DFT results

Q: What does SevenNet-l3i5 (machine-learned potential) give for In7P4As3 (R3m, #160) (R3m order with 14% unlike pairs)?
A: The configurational energy relative to the ordered R3m structure containing 29% unlike pairs is 3.913 meV atom⁻¹.

Q: What does DFT-r2SCAN give for MgPb3SnTe5 (R3m) (R3m order with 7% unlike pairs)?
A: The configurational energy relative to the ordered R3m structure containing 29% unlike pairs is 4.159 meV atom⁻¹.

Task: estimate the DFT-HSE06 result for Al5P2AsSb2 (R3m, #160) (R3m order with 43% unlike pairs).
Answer: configurational energy relative to the ordered R3m structure containing 29% unlike pairs 1.724 meV atom⁻¹